Compound & Symmetry & System & Functional & V/N [Å^3/atom] \\
\hline
ordered Ge₀.₅Si₀.₅O₂ & No. 4 & uniaxial [100] strain of +1.5% & GGA-PBEsol & 15 \\